DFT (PBE) run on BiSbSeTe2, neutral Bi vacancy defect in a sheet, 35-atom cell, from the pure elements finished: formation energy E_f = 2.72 eV
r2SCAN meta-GGA run on rhombohedral InGaCuO4 (R3m), neutral O vacancy defect (next to 1 Ga), 28-atom cell, from the pure elements (remark: doubtful: it includes the strain energy of another functional's geometry) finished: formation energy E_f = 4.03 eV
MACE-MPA-0 (machine-learned potential) run on tetragonal Y2PtZn (P4/mmm), neutral Y self-interstitial, 32-atom cell, from the pure elements finished: formation energy E_f = 3.46 eV
DFT (PBEsol) run on tetragonal TaW3Si8 (P4/mmm), neutral C at an interstitial site, 24-atom cell, from the pure elements finished: formation energy E_f = 3.81 eV
PET-OMat-S (machine-learned potential) run on tetragonal Lu2Pd2Pb (P4/mbm), neutral Pd vacancy defect, 30-atom cell, from the pure elements finished: formation energy E_f = 1.72 eV
DFT (PBE) run on rhombohedral HgIn (R-3m), neutral O at an interstitial site, 32-atom cell, Hg-rich (remark: doubtful) finished: formation energy E_f = -1.70 eV
SevenNet-l3i5 (machine-learned potential) run on hexagonal Ti6AlSiC4 (P-6m2), neutral C vacancy defect (site 2 of 2), 48-atom cell, from the pure elements finished: formation energy E_f = 1.88 eV
DFT-LDA run on tetragonal ordered AlSb0.25As0.75 (P-42m), neutral Al-on-As antisite (site 2 of 2), under +1.5% of biaxial strain in the (001) plane, 64-atom cell, from the pure elements (remark: doubtful: it includes the strain energy of another functional's geometry) finished: formation energy E_f = 3.14 eV
DFT-LDA run on trigonal tellurium, neutral Te self-interstitial, 27-atom cell, from the pure elements (remark: doubtful: it includes the strain energy of another functional's geometry) finished: formation energy E_f = 2.60 eV
SevenNet-l3i5 (machine-learned potential) run on NbSi2 (P3212), neutral Nb vacancy, 27-atom cell, Nb-rich finished: formation energy E_f = 3.45 eV
DFT (PBEsol) run on tetragonal TiTaCo3Al3 (P-4m2), neutral Ti-on-Al antisite (next to 4 Al, 4 Co and 4 Ta), 32-atom cell, from the pure elements finished: formation energy E_f = 0.28 eV
MACE-MPA-0 (machine-learned potential) run on orthorhombic NbWMo2Se8 (Pmm2), neutral Mo vacancy defect (site 2 of 2), 24-atom cell, from the pure elements (remark: doubtful: it includes the strain energy of another functional's geometry) finished: formation energy E_f = 3.85 eV